{"formula": "In5Ga2Sn2", "sg": "C2/m", "xc": "r2SCAN", "CIELAB lightness": 92, "a* value": 0.00, "colour coordinate b*": 0.00, "chroma (C*_ab)": 0.00}
{"formula": "VRh2Ir8", "sg": "C2/m", "xc": "r2SCAN", "CIELAB lightness": 89, "a* value": 0.00, "colour coordinate b*": 1, "chroma (C*_ab)": 1}
{"formula": "Zr2TiInO", "sg": "P4/mmm", "xc": "r2SCAN", "CIELAB lightness": 80, "a* value": -2, "colour coordinate b*": 4, "chroma (C*_ab)": 4}
{"formula": "Ba2PdCuSb2", "sg": "P-6m2", "xc": "r2SCAN+rVV10", "CIELAB lightness": 69, "a* value": -5, "colour coordinate b*": 11, "chroma (C*_ab)": 13}
{"formula": "Co2PtSb6", "sg": "P-31m", "xc": "r2SCAN", "CIELAB lightness": 82, "a* value": -1, "colour coordinate b*": -2, "chroma (C*_ab)": 3}
{"formula": "Ti4NbN5", "sg": "C2/m", "xc": "r2SCAN", "CIELAB lightness": 91, "a* value": -4, "colour coordinate b*": 27, "chroma (C*_ab)": 27}
{"formula": "Ba4Sb3", "sg": "I-43d", "xc": "r2SCAN+rVV10", "CIELAB lightness": 65, "a* value": 0.00, "colour coordinate b*": 5, "chroma (C*_ab)": 5}
{"formula": "HfZrZnAl", "sg": "I-4m2", "xc": "r2SCAN", "CIELAB lightness": 76, "a* value": 1, "colour coordinate b*": 4, "chroma (C*_ab)": 4}